DFT results

1. Si3H8* dissociation to SiH3SiH2SiH2* and H* on Mo/Si-terminated t-MoSi2(110): harmonic transition-state theory on RPBE//rev-vdW-DF2 (remark: a bond is so stretched that an adsorbate may be little more than its pieces; it probably has a faster way to split) log10 of the backward rate constant in s⁻¹ (300 °C, per site at unit coverages) 4.2
2. monoclinic IGZO (InGaZnO4) [P2/m], v_O-Si_Ga pair, cation-ordered structure, O site coordinated by 1 Ga + 3 In (mean distance 2.15 Å), total magnetic moment 0 μB for q = +3 and 1 μB for q = +2: r2SCAN meta-GGA (remark: one charge is never the lowest (negative U); the pair isn't bound at some charges; from an extrapolated curve; such values missed their lab check) relaxation energy (charge +2, from the geometry of charge +3) 0.64 eV, Huang Rhys factor (charge +2, from the geometry of charge +3) 28
3. a-Si3N4 surface bearing 4.3 NH2 groups and 4.3 NH groups per nm², reaction Ru(PhEt)(Et-chd) → Ru(PhEt)* + Et-chd (Ru(PhEt)(Et-chd) = (1-ethyl-1,4-cyclohexadiene)(ethylbenzene)ruthenium), 1.16 nm² surface unit cell, gas-phase pressure of 10 Pa: transition-state theory on r2SCAN+rVV10 (remark: this method missed its lab check on sticking probabilities; a lower path may exist; an approximate top, which may be no true saddle; its edge-sharing tetrahedra may be unusually reactive; one patch of a glass that a learned potential made; the slab has a lower form) log10 of the reverse rate constant in s⁻¹ (250 °C) 11.7, log10 of the reaction probability per collision (250 °C) -14.7
4. the gas-phase dissociative ionization e⁻ + TiOCl → TiO⁺ + Cl + 2 e⁻: B2GP-PLYP-D3(BJ)//ωB97X-D3(BJ) (remark: not checked against measurements) thermochemical threshold energy at 0 K 11.38 eV
5. m-hafnium dioxide, point defect Sr_Hf, charge -2, atom: Hf with 7 O at 2.00 to 2.29 Å, 3.3 Å from the defect: r2SCAN ΔSCF (remark: such values missed their lab check, which had only other elements; the frozen core may make Hf's shifts 10 to 20% too large) core-level Hf 4f binding-energy shift (relative to the perfect crystal) -0.62 eV, initial-state part of the Hf 4f shift (relative to the perfect crystal) -0.60 eV, final-state (screening) part of the Hf 4f shift (relative to the perfect crystal) -0.02 eV
6. isolated neutral Ca–Zn atom pair, lowest state found, E(AB) − E(A) − E(B): scalar-relativistic MP2 (remark: not checked against measurements) interaction energy (0.2 Å apart) 11117.6 eV, interaction energy (0.25 Å apart) 6788.5 eV, interaction energy (0.35 Å apart) 2964.6 eV, interaction energy (0.4 Å apart) 2108.7 eV, interaction energy (0.45 Å apart) 1547.6 eV, interaction energy (0.5 Å apart) 1119.6 eV
7. the reaction Ti(NH)I2* → TiI2* + NH* on N/Ti-terminated TiN(100): r2SCAN+rVV10//rev-vdW-DF2 (remark: this method puts whole depositions too far uphill) reaction energy (each species adsorbed separately) 2.07 eV
8. ferroelectric lithium tantalate [R3c], point defect Mg_i: HSE06 hybrid DFT (remark: a lower state may be missing; a less sure level; may be too deep; the host's gap is unsure; the guest may have taken a host atom's site; this method missed its lab check) transition level above valence band (+2/+1) 5.16 eV, transition level below conduction band (+2/+1) 0.33 eV
9. the gas-phase reaction ZnMe(OtBu) → Zn(OtBu) + Me: ωB97M(2)//PBE0-D3(BJ) (remark: the same calculation in ωB97M-V missed its lab check) bond dissociation enthalpy at 298 K 320.9 kJ/mol
10. gaseous Zn(vinyl)2⁺, doublet, cation of: divinylzinc: ωB97X-D3(BJ) zero-point energy 2.200 eV
11. GeBr + F⁻ channel of DEA to gaseous GeFBr: r2SCAN-D4//ωB97X-D3(BJ) (remark: not checked against measurements) thermochemical threshold energy at 0 K 2.10 eV
12. gaseous Sn(iPr), name: isopropyltin: B2GP-PLYP-D3(BJ)//ωB97X-D3(BJ) (remark: not checked against measurements) vertical ionization energy 6.59 eV, adiabatic ionization energy 6.55 eV, vertical electron affinity 0.86 eV, adiabatic electron affinity 0.97 eV, anion vertical detachment energy 0.97 eV
13. amorphous In-Ga-Zn oxide (In:Ga:Zn = 5:1:3), In atom (bonded to 5 O; to 6 O without the defect; 2.56 Å from the defect) at an O vacancy holding two H (charge +2; as one H on metal and a hydroxyl; the missing O was bonded to 3 In and 1 Zn; nearest metals In at 2.0 Å, In at 2.5 Å, In at 2.6 Å, Zn at 2.6 Å and In at 3.6 Å): r2SCAN meta-GGA (remark: not checked against measurements; a learned potential made the glass; without the cell's charged background, about 0.2 eV higher per unit of positive charge; with the core hole its sign may differ) initial-state In 1s binding-energy shift (relative to its element's mean in the defect-free film) 0.33 eV, initial-state In 1s binding-energy shift (relative to the same atom without the defect) 0.30 eV
14. c-boron nitride, point defect C_B, lowest formation energy configuration for each q: r2SCAN meta-GGA (remark: not checked against measurements) transition level above valence band (+1/-1) 4.53 eV, pressure coefficient of the transition level's height above the valence band (+1/-1) 15 meV/GPa, pressure coefficient of the transition level's depth below the conduction band (+1/-1) -11 meV/GPa
15. the gas-phase reaction YCp2(OSiMe3) → YCp2 + OSiMe3: ωB97M(2)//PBE0-D3(BJ) (remark: not checked against measurements) bond dissociation enthalpy at 298 K 557.7 kJ/mol
16. isolated neutral Ca–Sb atom pair, lowest state found, a positive value means Sb is the positive end of the dipole: scalar-relativistic r2SCAN dipole moment (0.25 Å apart) 1.04 D, dipole moment (0.3 Å apart) 2.76 D, dipole moment (0.35 Å apart) 1.69 D, dipole moment (0.4 Å apart) 2.02 D, dipole moment (0.45 Å apart) -3.61 D, dipole moment (0.5 Å apart) -4.79 D
17. gas-phase dissociative ionization e⁻ + ZrCl2(NEtMe) → ZrCl(NEtMe) + Cl⁺ + 2 e⁻: B2GP-PLYP-D3(BJ)//ωB97X-D3(BJ) (remark: not checked against measurements; a ground state's spin is unsure) thermochemical threshold energy at 0 K 18.34 eV
18. hexagonal Lu5Sn3 [P63/mcm], r2SCAN lattice parameters and atomic positions: r2SCAN meta-GGA ballistic conductance per area (across the (0001) plane) 0.217 ×10¹⁵ S/m², ballistic conductance per area (across the (10-10) plane) 0.176 ×10¹⁵ S/m², ballistic conductance per area (across the (11-20) plane) 0.178 ×10¹⁵ S/m², ballistic conductance per area (across the (10-11) plane) 0.206 ×10¹⁵ S/m²
19. one In atom on free-standing pristine monolayer 1T-ZrS2, at the transition state for passing through: r2SCAN+rVV10 deformation energy of the sheet 3.89 eV
20. dangling bond on a silicon atom with two Si and one O nearest neighbors, in the vicinity of the interface of the Si(001)/SiO2/HfO2 stack, d = 0.6 Å into Si, interface 1: upper Si(001)/SiO2: HSE06 hybrid DFT (remark: one site in one model; one charge is only metastable; this method failed its lab check) vertical level above valence band of Si (charge -1 to 0) 0.91 eV, relaxation energy after the vertical transition (charge -1 to 0) 0.44 eV, mass-weighted displacement ΔQ between the charge states (0/-1) 2.6 amu^½ Å
21. amorphous Ga-Zn oxide (Ga:Zn = 2:1), O atom (bonded to 2 Ga and 1 Zn; 1.91 Å from the defect) at interstitial H (charge -1; as a hydroxyl; nearest metals Ga at 2.5 Å, Ga at 2.5 Å, Zn at 2.9 Å, Ga at 3.0 Å and Ga at 3.2 Å): r2SCAN meta-GGA (remark: such values missed their lab check; a learned potential made the glass; metals trap two of the electrons, and in HSE06 such forms are almost never as stable as charge +1; includes a lasting rearrangement of the glass) quadrupole coupling C_Q of ¹⁷O 3.78 MHz, field-gradient asymmetry η 0.77
22. gaseous Rh(Me-amd)(cod), Me-amd: N,N'-dimethylacetamidinato, cod: 1,5-cyclooctadiene: ωB97M-V//PBE0-D3(BJ) ground-state spin multiplicity 1
23. vdW bilayer with a MoSe2 lower layer and a MoSSe upper layer (inner Se, central Mo, outer S) stacked AbA CaC, stacking sequence read from the bottom up, capital letters denote anions, lattice-matched by strain: r2SCAN+rVV10 (remark: not checked against measurements) energy relative to AbA BcB stacking -0.51 meV per unit cell, interlayer spacing between the facing atomic planes 3.282 Å, electrostatic potential step (vacuum above minus below) -688.2 mV, interlayer shear mode of rigid layers 17.0 cm-1, interlayer breathing mode of rigid layers 29.8 cm-1, electron transfer from the lower layer to the upper -1.28 ×10¹² cm⁻²
24. bare Mo(110), band of the scissor of CH2 bonded to C and S (one mode per cell) at the reacting site after the step EtSH → SEt* + H* (EtSH dissociates at a bond to H), 1.1 nm² cell: rev-vdW-DF2 (remark: such values missed their lab check in r2SCAN+rVV10; the product may have lower forms) harmonic wavenumber 1403 cm-1
25. Pt in place of one Si atom 3.0 Å below the Si-terminated NiSi2(111) surface: BEEF-vdW on rescaled rev-vdW-DF2 geometries (remark: the same calculation in rev-vdW-DF2 missed its lab check on pure metals) substitution energy (Pt taken from solid Pt, Si returned to solid Si) -0.41 eV, segregation energy (from the like site 4.6 Å deep, negative if this site is favored) 0.20 eV
26. Co(0001) surface with an adatom, reaction Co(acac)* → Co(acac)(g) at the added Co atom (originally bonded to 3 Co), 1.31 nm² slab cell: RPBE//r2SCAN+rVV10 (remark: not checked against measurements; a state may be metastable) desorption energy of the etch product 2.37 eV
27. gaseous Ru(CO)3(PF3), name: tricarbonyl(trifluorophosphine)ruthenium: ωB97M-V without VV10//ωB97X-D3(BJ) (remark: not checked against measurements) mean static electronic polarizability 16.2 Å³
28. 4H-SiC [P63mc], H on C's site, 4H polytype, quasi-cubic (k) C site, charge +1, H relaxed off the site, no free-carrier scattering, averaged over directions: PBEsol (partly with r2SCAN force constants) + T-matrix and Boltzmann transport (remark: the same calculation in r2SCAN missed its lab check on dopants that give free carriers; the defect's scattering is probably a little low; from a small supercell, whose images affect the defect strongly; rough, as an atom is too loosely held to be harmonic) lattice thermal conductivity at 300 K (1e17 defects/cm³) 421 W/(m K), lattice thermal conductivity at 300 K (1e18 defects/cm³) 390 W/(m K), lattice thermal conductivity at 300 K (1e19 defects/cm³) 279 W/(m K), lattice thermal conductivity at 300 K (1e20 defects/cm³) 119 W/(m K)
29. reaction NbH(Cp)* → NbH* + (Cp)* on Si-terminated NbSi2(10-12): optB88-vdW//rev-vdW-DF2 (remark: the same calculation in rev-vdW-DF2 missed its lab check; no saddle, and the path may rise further) energy of the proposed path's top above the adsorbed reactant 2.57 eV
30. aqueous [Ge(C3H2O4)(OH)3(H2O)]⁻ ion, octahedral, singlet, ligand bound by 2 carboxyl O; ligand, in any protonation state: malonate: B3LYP-D4/C-PCM with 12 explicit outer waters mean bond length from Ge to the ligand's carboxyl O 1.945 Å, mean bond length from Ge to hydroxide 1.851 Å, mean bond length from Ge to water 2.067 Å, number of hydrogen bonds donated to the outer waters 5, number of hydrogen bonds accepted from the outer waters 7
31. H/Ge(110) (H-capped everywhere but the reacting site), band of the Si-H stretch of SiH3 bonded to Ge (one mode per cell) at the reacting site before the step SiH3* → SiH* + H2(g) (at two bonded surface atoms (Ge-SiH3 and Ge-H)), 1.4 nm² per periodic cell: rev-vdW-DF2 mean length of the stretching bonds 1.491 Å
32. free-standing TiO2(101) thin film (rutile, P42/mnm, 6 cation layers), 2×1 lateral supercell (A = 50 Å²), top and bottom surfaces each carrying 7 H2O: r2SCAN+rVV10 (remark: not checked against measurements; some molecules are loosely bound and turn easily; sensitive to the arrangement of H) effective coordination number in cation layer 1 (counted from the face with the higher vacuum level) 5.5, effective coordination number in cation layer 2 (counted from the face with the higher vacuum level) 5.9, effective coordination number in cation layer 3 (counted from the face with the higher vacuum level) 6.0, effective coordination number in cation layer 4 (counted from the face with the higher vacuum level) 5.9, effective coordination number in cation layer 5 (counted from the face with the higher vacuum level) 6.0, effective coordination number in cation layer 6 (counted from the face with the higher vacuum level) 5.6